compound & case & theory & average in-plane Young's modulus of the sheet [N/m] \\
\hline
WSeTe & sheet & LDA & 116.0 \\
HfSeTe & ultrathin sheet & PET-OMAD-S (machine-learned potential) & 48.48 \\
PtS2 & ultrathin sheet & PBE & 81.05 \\
LiAlBr4 & ultrathin sheet & PET-OMAD-S (machine-learned potential) & 27.66 \\